Computed values

When tetragonal Ca2LaSc (P4mm) is calculated with PBEsol (remark: doubtful), the room-temperature resistivity is 84 uOhm cm.
When orthorhombic Y3Zn2 (Cmmm) is calculated with LDA, the D(E) averaged from about 0.2 eV below to about 0.2 eV above EF is 1.455 states/eV per atom.
We ran HSE06 on tetragonal HfNb2Mo (P4/mmm) ([001], [100] shear strain component = +3%) and found that its lowest Γ-point phonon frequency excluding acoustic modes (imaginary reported as negative) is 103.1 cm^-1.
We ran SG4 on tetragonal MgSc2Sn (P4/mmm) and found that its cell volume per atom is 22 Å³/atom.
When Mg4Bi2AsPO12 (Amm2) (at 6 GPa) is calculated with PBEsol (remark: without LO-TO splitting), the ω_max(Γ) is 1119 cm^-1.
When cubic PtCuAl2 (Fm-3m) is calculated with PBEsol, the cell volume per atom is 14 Å³/atom.
When trigonal KSnAs (P3m1) is calculated with HSE06, the elastic tensor component C13 is 12.83 GPa, the elastic tensor component C33 is 41.48 GPa, the elastic tensor component C44 is 11.83 GPa, the νH is 0.254, the longitudinal wave velocity of the polycrystalline aggregate is 3.489 km s⁻¹ and the S-wave velocity of the polycrystalline material is 2.004 km s⁻¹.
When CuAu-ordered GaAlAs2 (P-4m2) is calculated with optPBE-vdW, the cell volume per atom is 24 Å³/atom.
When monoclinic Pt3GeSi2 (Cm) (in the unit cell of Pt3PdSi2) is calculated with r2SCAN, the theoretical band gap is 0.0 eV.
We ran PET-OMat-S (machine-learned potential) on cubic BeHg3S4 (P-43m) and found that its lowest Γ-point phonon frequency excluding acoustic modes (imaginary reported as negative) is 31.50 cm^-1, its mean κ_lat (T = 300 K) is 1.026 W/(m·K) and its isotropic average of the lattice thermal conductivity tensor at 300 K in the absence of isotopic disorder is 1.028 W/(m·K).
When rhombohedral NaH3N3C3O3Cl (R3m) (biaxially strained by -2.25% in the (0001) plane, cell otherwise fixed) is calculated with PBEsol, the lowest Γ-point phonon frequency excluding acoustic modes (imaginary reported as negative) is 28.88 cm^-1, the ε∞ (isotropic average) is 2.404, the static refractive index n(0) averaged over directions is 1.550 and the optical anisotropy Δn (ne − no) is -0.261.
When trigonal Co2PbGe2 (P-3m1) is calculated with LDA, the elastic tensor component C33 is 344.1 GPa, the elastic tensor component C44 is 44.95 GPa, the νH is 0.406, the longitudinal wave velocity of the polycrystalline aggregate is 4.026 km s⁻¹, the S-wave velocity of the polycrystalline material is 1.602 km s⁻¹ and the elastic Debye temperature θD is 217.6 K.
We ran DD-RSH-CAM on trigonal BaSn2Te3 (P-3m1) and found that its theoretical Eg^dir is 1.053 eV.
When monoclinic Pb4Se2TeS (Cm) is calculated with GAM, the harmonic average of the effective mass of holes over crystal directions is 0.891 m₀ and the energy of mixing ΔE_mix (reference states: Pb2SeTe and Pb2SeS, both in space group C2/m) is -1.045 meV per atom.
When Cu2CdSnS2Se2 (Fmm2) is calculated with LDA (remark: doubtful: it includes the strain energy of another functional's geometry), the ΔEf is -0.4 eV per atom.
We ran PBEsol on tetragonal MgZnO2 (P-4m2) and found that its length of lattice vector a is 3.252 Å, its unit-cell parameter c is 4.482 Å, its density is 4.264 g/cm^3 and its average nearest-neighbor distance is 1.971 Å.